Computed values

| Crystal | Case | Functional | Distance between C and its 4th closest In neighbour [Å] | Spring constant along the line from carbon to the 4th closest indium atom [eV/Å²] |
|---|---|---|---|---|
| bixbyite In$_{2}$O$_{3}$ | C$_{O}$ defect, charge -1, 1 unpaired electron | r²SCAN | 2.37 | 2.1 |